Calculated properties

2H-molybdenum diselenide [P63/mmc], silver-on-molybdenum substitution by r2SCAN+rVV10 → QTAIM charge of the Ag atom with the defect in the +1 charge state 0.32 e, QTAIM charge of the Ag atom with the defect in the 0 charge state 0.34 e, QTAIM charge of the Ag atom with the defect in the -1 charge state 0.33 e, QTAIM charge of the Ag atom with the defect in the -2 charge state 0.33 e